With PET-OMat-S (machine-learned potential), we obtain for neutral antisite tellurium on the selenium sublattice (3-fold site) in a sheet of ScSb3Se2Te4 (20-site supercell, all Δμ = 0 relative to the elemental phases) a defect formation energy of 0.5 eV. Calculations on a neutral vacant carbon site (site 2 of 3) in rhombohedral ordered Hf0.8Ti0.2C in R-3m, no. 166 (40-site supercell, all Δμ = 0 relative to the elemental phases) with r2SCAN yield a defect formation energy of 1.7 eV. Calculations on a neutral vacant oxygen site (site 1 of 4) in orthorhombic Mg2CdZnO4 in Pmm2, no. 25 (32-site supercell, all Δμ = 0 relative to the elemental phases) with PBEsol yield a defect formation energy of 4.5 eV. With LDA, we obtain for neutral antisite aluminum on the arsenic sublattice (next to 3 Al and 1 Ga) in rhombohedral GaAl3PAs3 in R3m, no. 160 (32-site supercell, all Δμ = 0 relative to the elemental phases) (remark: doubtful: it includes the strain energy of another functional's geometry) a defect formation energy of 2.9 eV. With r²SCAN+rVV10, we obtain for a neutral Se-on-Sn antisite in TaSnSe4 in P-3m1 (24-atom cell, from the pure elements) (remark: doubtful: it includes the strain energy of another functional's geometry) a defect formation energy of 1.7 eV. With PET-OMat-S (machine-learned potential), we obtain for a neutral Pt vacancy in RhPt in P4/mmm (32-atom cell, Rh-rich) a defect formation energy of 1.4 eV. Calculations on a neutral Si vacancy (site 2 of 5) in GeSi5N8 in Pm (28-atom cell, from the pure elements) with LAK (remark: doubtful: it includes the strain energy of another functional's geometry) yield a defect formation energy of 11.7 eV. With r2SCAN, we obtain for a neutral vacant antimony site in orthorhombic Pb4Ti2Sb2O13 in Imm2, no. 44 (42-site supercell, all Δμ = 0 relative to the elemental phases) (remark: doubtful: it includes the strain energy of another functional's geometry) a defect formation energy of 11.4 eV. With MACE-MPA-0 (machine-learned potential), we obtain for a neutral vacant nickel site in L12 PtNi3 in Pm-3m, no. 221 (Ni-rich limit, 32-atom supercell) a defect formation energy of 1.3 eV. With r2SCAN, we obtain for a neutral W vacancy in WRuSi in P31m (27-atom cell, from the pure elements) a defect formation energy of 1.2 eV. Calculations on a neutral interstitial copper atom in monoclinic LaYNb2O8 in C2, no. 5 (24-site supercell, all Δμ = 0 relative to the elemental phases) with PBE yield a defect formation energy of 4.0 eV. With SevenNet-l3i5+D3(BJ) (machine-learned potential), we obtain for neutral antisite bromine on the chlorine sublattice (1-fold site) in monoclinic Cs2Ge2Cl3Br3 in Cm, no. 8 (30-site supercell, all Δμ = 0 relative to the elemental phases) a defect formation energy of 0.3 eV. With PBE, we obtain for a neutral vacant oxygen site in orthorhombic LiCuO in Cmme, no. 67 (24-site supercell, all Δμ = 0 relative to the elemental phases) a defect formation energy of 4.0 eV. Calculations on a neutral interstitial carbon atom in rhombohedral AuCrS2 in R-3m, no. 166 (32-site supercell, all Δμ = 0 relative to the elemental phases) with PET-OMat-S (machine-learned potential) yield a defect formation energy of 3.7 eV. With LDA, we obtain for a neutral vacant nitrogen site in rhombohedral Ca2NI in R-3m, no. 166 (28-site supercell, all Δμ = 0 relative to the elemental phases) (remark: doubtful: it includes the strain energy of another functional's geometry) a defect formation energy of 3.8 eV. With SevenNet-l3i5 (machine-learned potential), we obtain for a neutral vacant oxygen site (next to 1 Mg and 1 Nb) in 1:2 ordered perovskite barium magnesium niobate (30-site supercell, all Δμ = 0 relative to the elemental phases) a defect formation energy of 5.3 eV. With PET-OMat-S (machine-learned potential), we obtain for a neutral vacant zirconium site in rhombohedral ordered Zr0.2Ti0.8N in R-3m, no. 166 (40-site supercell, all Δμ = 0 relative to the elemental phases) a defect formation energy of 2.5 eV. Calculations on neutral antisite titanium on the niobium sublattice in hexagonal NbTiS4 in P-6m2, no. 187 (24-site supercell, all Δμ = 0 relative to the elemental phases) with PBE (remark: doubtful: it includes the strain energy of another functional's geometry) yield a defect formation energy of -0.2 eV. Calculations on the neutral tin self-interstitial in α-stannous oxide (O-rich limit, 32-atom supercell) with MACE-MPA-0 (machine-learned potential) (remark: doubtful: it includes the strain energy of another functional's geometry) yield a defect formation energy of 6.3 eV. With PBEsol, we obtain for a neutral vacant hafnium site in monoclinic HfGeO4 (hafnium germanate) in C2/c, no. 15 (24-site supercell, all Δμ = 0 relative to the elemental phases) (remark: doubtful: it relaxed to a cell whose proportions differ from the given one's by over 8%) a defect formation energy of 15.8 eV. With PBEsol, we obtain for a neutral Cd vacancy (next to 4 Se) in Zn2Cd2Se3Te in P3m1 (32-atom cell, from the pure elements) a defect formation energy of 2.9 eV. Calculations on a neutral vacant zinc site (site 4 of 4) in monoclinic ordered Hg0.2Zn0.8Te in Cm, no. 8 (30-site supercell, all Δμ = 0 relative to the elemental phases) with MACE-MPA-0 (machine-learned potential) yield a defect formation energy of 1.8 eV. Calculations on neutral antisite platinum on the iridium sublattice in monoclinic IrPtSi2 in P21/m, no. 11 (32-site supercell, all Δμ = 0 relative to the elemental phases) with PBEsol yield a defect formation energy of 0.1 eV. Calculations on a neutral vacant cobalt site in cubic Co3Fe in Pm-3m, no. 221 (Fe-rich limit, 32-atom supercell) with SevenNet-l3i5 (machine-learned potential) yield a defect formation energy of 1.5 eV. Calculations on a neutral Hf vacancy in HfPtS4 in C2/m (36-atom cell, from the pure elements) with PBE+D3(BJ) yield a defect formation energy of 6.8 eV. Calculations on a neutral interstitial lithium atom in rhombohedral AlBP2 in R3m, no. 160 (28-site supercell, all Δμ = 0 relative to the elemental phases) with MACE-MPA-0 (machine-learned potential) yield a defect formation energy of -0.3 eV. Calculations on the neutral oxygen self-interstitial in orthorhombic MnInAlO4 in Imma, no. 74 (28-site supercell, all Δμ = 0 relative to the elemental phases) with PBEsol (remark: not the ground state) yield a defect formation energy of 1.3 eV. With LDA, we obtain for a neutral vacant sulfur site in trigonal Ga4Te2SeS in P3m1, no. 156 (32-site supercell, all Δμ = 0 relative to the elemental phases) (remark: doubtful: it includes the strain energy of another functional's geometry) a defect formation energy of 3.4 eV. Calculations on a neutral vacant germanium site in cubic ordered Ge0.125Si0.875 in P-43m, no. 215 (Ge-rich limit, 32-atom supercell) with SevenNet-0 (machine-learned potential) yield a defect formation energy of 2.3 eV. With r²SCAN+D3(BJ)-ATM, we obtain for a neutral interstitial oxygen atom in L10 PdPt in P4/mmm, no. 123 (Pt-rich limit, 32-atom supercell) a defect formation energy of 1.2 eV. With PET-MAD-S 1.6 (machine-learned potential), we obtain for a neutral Ge vacancy (site 1 of 2) in Ge3Si5 in Amm2 (32-atom cell, Ge-rich) a defect formation energy of 3.8 eV. Calculations on a neutral C interstitial in MoIr in R-3m (32-atom cell, Ir-rich) with PBEsol yield a defect formation energy of 0.8 eV.